Simulation summary

Experiment gives CaS (Fm-3m) a zone-centre TO phonon of 229 cm⁻¹. B3LYP gives rock-salt calcium monosulfide a TO phonon at Γ of 210 cm⁻¹.
PBE gives rutile MgF2 [P42/mnm] (remark: the highest polar mode's) a TO phonon at Γ of 422 cm⁻¹.
r2SCAN predicts that spinel cadmium dichromium tetraoxide (remark: the highest polar mode's) has a TO phonon at Γ of 597 cm⁻¹.
MS2 predicts that perovskite potassium trifluoromagnesate [Pm-3m, No. 221] (remark: the highest polar mode's) has a TO phonon at Γ of 469 cm⁻¹.
HSE06 predicts that ZrSnS3 [Pnma, No. 62] (remark: the highest polar mode's) has a TO phonon at Γ of 340 cm⁻¹.
Measurements on CuI (F-43m) find a zone-centre TO phonon of 128 cm⁻¹ (zinc blende, 190 K, Raman). revTPSS predicts that zinc-blende copper monoiodide has a TO phonon at Γ of 130 cm⁻¹.
In experiments on Sn (Fd-3m), the zone-centre TO phonon is 202 cm⁻¹ (diamond, zone-centre optical mode, TO and LO degenerate) and the zone-centre LO phonon is 200 cm⁻¹ (298 K, semiconducting form). optB86b-vdW predicts that alpha-Sn [Fd-3m] has a TO phonon at Γ of 177 cm⁻¹ and a LO phonon at Γ of 177 cm⁻¹.
r2SCAN+D3 predicts that spinel ZnFe2O4 [Fd-3m] (remark: the highest polar mode's) has a TO phonon at Γ of 515 cm⁻¹.